Computed values

According to r²SCAN, Ruddlesden-Popper Ca3O7Ti2 (5 GPa) has a longest distance from O to its first shell of neighbours of 1.971 Å and a change in volume of -2.823 %.

According to r²SCAN, orthorhombic CoO4V in Cmmm, No. 65 (-1% isotropic strain within the (100) plane) has a longest distance from O to its first shell of neighbours of 1.869 Å and a strain normal to the (100) plane of 0.396 %.